DFT results

optB88-vdW//r2SCAN+rVV10 predicts that acetic acid adsorbed on amorphous SiO$_{2}$ with 4.1 OH/nm² (1.45 nm² surface unit cell) (remark: not checked against measurements; one patch of a glass that a learned potential made; the slab has a lower form) has a molecular adsorption energy (negative if bound) of -1.18 eV.

RPBE//r2SCAN+rVV10 predicts that (cyclopentadienyl)tris(dimethylamido)hafnium adsorbed on clean (0001) facet of Ru (1.01 nm² surface unit cell) (remark: not checked against measurements; crowded by its periodic images) has a molecular adsorption energy (negative if bound) of 1.02 eV.

rev-vdW-DF2//r2SCAN+rVV10 predicts that dichlorobis(cyclopentadienyl)hafnium adsorbed on a full inhibitor layer of bis(dimethylamino)dimethylsilane (bound by SiMe2(NMe2)2 → SiC4H12N* + C2H6N*; 1.3 per nm²), less one molecule per cell, on clean (110) facet of W (1.48 nm² surface unit cell) (remark: not checked against measurements) has a molecular adsorption energy (negative if bound) of -1.66 eV.

HSE06-D3(BJ)//r2SCAN+rVV10 gives MoCl5 adsorbed on a full inhibitor layer of butylamine (bound by BuNH2 → C4H11N*; 1.7 per nm²), less one molecule per cell, on a-Si$_{3}$N$_{4}$ surface bearing 4.3 NH$_{2}$ groups and 4.3 NH groups per nm² (1.16 nm² surface unit cell) (remark: not checked against measurements; a better pose may have been missed; one patch of a glass that a learned potential made; the slab has a lower form) a molecular adsorption energy (negative if bound) of -1.89 eV.